First-principles data

KAgTiF6 in P312 / HSE / theoretical smallest direct gap 4.641 eV
V2InN in P63/mmc / GGA-PBEsol / density of states within about 0.2 eV of the Fermi level 0.768 states/eV per atom / shear modulus (Hill average) 92.11 GPa / Young's modulus (Hill average) 234.5 GPa / elastic constant C11 282.7 GPa / elastic constant C12 103.0 GPa / elastic constant C13 123.1 GPa